crystal	case	functional	remark	result
N on O's site near the interface of amorphous HfO2 on amorphous InGaZn4O7	0.8 Å into the amorphous InGaZn4O7 from interface 2, at a site bonded to 1 Hf + 1 In + 2 Zn	HSE06	one site in one model; this method missed its lab check	isotropic N-14 hyperfine coupling of the atom with the most spin (charge state +2) 40.9 MHz
Ga vacancy near the pseudomorphic Al<sub>0.25</sub>Ga<sub>0.75</sub>N/GaN(0001) interface	depth 1.6 Å in Al<sub>0.25</sub>Ga<sub>0.75</sub>N from interface 1, GaN Ga-face (0001) contacting Al<sub>0.25</sub>Ga<sub>0.75</sub>N, bonded to 4 N	HSE06	one site in one model; this method missed its lab check	isotropic N-14 hyperfine coupling of the atom with the most spin (charge state -1) 18.9 MHz
vacancy on the Ga site near the interface of SiO<sub>2</sub> on both polar surfaces of GaN	in GaN, 0.6 Å from interface 1 (GaN (0001), Ga face, against SiO<sub>2</sub>), 3 N + 1 O neighbours	HSE06	one site in one model; this method missed its lab check	isotropic N-14 hyperfine coupling of the atom with the most spin (charge state +4) 34.5 MHz